DFT results

trigonal ScIn3O3 (P-3m1, trigonal) by r2SCAN meta-GGA → formation energy per atom -1.97 eV atom⁻¹
Rb2CuPd2S4 (Cmcm) by r²SCAN+rVV10 → formation energy per atom -0.78 eV atom⁻¹
CuMg3Ni2O6 (Cm) by r²SCAN+U → largest atom-resolved magnetic moment 1.69 μ_B, saturation magnetisation μ_0M_s 0.00 T, ferromagnetic stabilization energy relative to the lowest competing magnetic order -44 meV per magnetic atom
Cs2RbK6P3 (Pmmn) by LAK → density ρ 2.89 g/cm^3, formation energy ΔEcp relative to the most competing phases 20 meV per atom
monoclinic NiHfS3 (C2/m, monoclinic) by r²SCAN+rVV10 → formation energy per atom -1.15 eV atom⁻¹
trigonal chromium tritelluride (CrTe3) (P-31m, trigonal) by r²SCAN+rVV10 → density ρ 5.91 g/cm^3, cohesive energy per atom 3.01 eV atom⁻¹
CoNi2Cu2 (R-3m) by r2SCAN meta-GGA → mean atomic volume 10.9 Å3/atom
Lu2Zn2O5 (P42/m) by r2SCAN meta-GGA → mean atomic volume 13.0 Å3/atom
tetragonal MnFeCo2Al3 (I4mm, tetragonal) by r2SCAN meta-GGA → magnetic moment per atom 0.00 μB/atom
tetragonal Hf5Fe2Cu (P4/mmm, tetragonal) by r2SCAN meta-GGA → largest atom-resolved magnetic moment 1.03 μ_B, saturation magnetisation μ_0M_s 0.00 T, abs(P(EF)) 0.00 %, ferromagnetic stabilization energy relative to the lowest competing magnetic order -16 meV per magnetic atom
monoclinic InSnSiN3 (P21, monoclinic) by r²SCAN+rVV10 → formation energy per atom -0.48 eV atom⁻¹
triclinic Ge3WN4 (P-1, triclinic) by r2SCAN meta-GGA → formation energy per atom -0.23 eV atom⁻¹
orthorhombic Ti5As2 (Pmc21, orthorhombic) by r²SCAN+rVV10 → density ρ 5.75 g/cm^3, formation energy ΔEcp relative to the most competing phases 3 meV per atom, cohesive energy per atom 5.23 eV atom⁻¹, density of states at the Fermi energy 0.72 per eV per atom
LiV2O4 spinel by r2SCAN meta-GGA → bulk modulus 151 GPa
Co4Ni (I4/m) by r2SCAN meta-GGA → density ρ 9.14 g/cm^3, formation energy ΔEcp relative to the most competing phases 27 meV per atom, cohesive energy per atom 4.70 eV atom⁻¹, density of states at the Fermi energy 0.90 per eV per atom
monoclinic B2S2O9 (C2, monoclinic) by the RPA on formation and cohesion (on r²SCAN's orbitals) → atomisation energy per atom within the random phase approximation (RPA) 4.70 eV atom⁻¹, formation energy in the random phase approximation -1.72 eV atom⁻¹